At the rSCAN level, CsLiZnSe2 (space group I-4m2) shows a reciprocal of the direction-averaged inverse hole effective mass of 0.626 mₑ.
At the r2SCAN meta-GGA level, Be4S3O (space group Amm2) shows a reciprocal of the direction-averaged inverse hole effective mass of 0.552 mₑ and a frequency of the highest optical mode at Γ in the computed cell of 706.1 cm⁻¹.
At the DFT (PBEsol) level, Ba5Bi2OSe (space group P4/mmm, no. 123) shows a reciprocal of the direction-averaged inverse hole effective mass of 0.160 mₑ, a polycrystalline shear modulus in the Voigt-Reuss-Hill approximation of 20.49 GPa, a Hill-averaged Young's modulus of 51.61 GPa, an elastic stiffness c11 of 68.75 GPa and an elastic stiffness c12 of 19.83 GPa.
At the PBEsol+D3(BJ) level, As4Se3Te3 (space group Cm) (remark: doubtful: the gap is so narrow that the bands may be inverted) shows a reciprocal of the direction-averaged inverse hole effective mass of 0.296 mₑ.
According to EV93, BeCd2S2Se (space group I-4m2, no. 119) has a reciprocal of the direction-averaged inverse hole effective mass of 0.440 mₑ.
At the r2SCAN meta-GGA level, Li2BeSiTe4 (space group I-4, no. 82) shows a reciprocal of the direction-averaged inverse hole effective mass of 0.385 mₑ.
According to PBEsol+SOC, Mg5VO6 (space group C2/m, no. 12) has a reciprocal of the direction-averaged inverse hole effective mass of 4.867 mₑ, a maximum spin magnetic moment on a single atom of 2.542 μB and a highest atom-resolved orbital moment m_L in absolute value of 0.031 μB.
According to DFT (PBEsol), Cu3In2ScO6 (space group C2/m) (remark: doubtful) has a reciprocal of the direction-averaged inverse hole effective mass of 2.807 mₑ.
According to TASK, CdSn2I6 (space group C2/m, no. 12) has a reciprocal of the direction-averaged inverse hole effective mass of 0.764 mₑ.
At the MS-PBEl level, CaSnWO6 (space group P312) (remark: doubtful) shows a reciprocal of the direction-averaged inverse hole effective mass of 4.918 mₑ.
At the revTPSS level, InAl2SbAs2 (space group Cm, no. 8) shows a reciprocal of the direction-averaged inverse hole effective mass of 0.168 mₑ.
At the vdW-DF3-opt1 level, Ca2Sn3PbTe6 (space group C2, no. 5) shows a reciprocal of the direction-averaged inverse hole effective mass of 0.124 mₑ.